First-principles data

Q: What does DFT-r2SCAN give for SnY₂F₈ [C2/m] (remark: has imaginary modes)?
A: The electronic dielectric constant is 2.93, the refractive index is 1.71, the optical birefringence is 0.058, the sub-gap reflectivity R is 0.069, the electronic polarisability is 13.4 Å³ per formula unit and the highest polar LO phonon frequency is 494 1/cm.

Task: estimate the r2SCAN+rVV10 result for CuP₄Se₄I [Cmce].
Answer: vibrational free energy at 50 K 36 meV per atom, vibrational free energy at 100 K 31 meV per atom, vibrational free energy at 200 K 10 meV per atom, vibrational free energy at 298 K -21 meV per atom, vibrational free energy at 600 K -156 meV per atom and vibrational free energy at 1000 K -395 meV per atom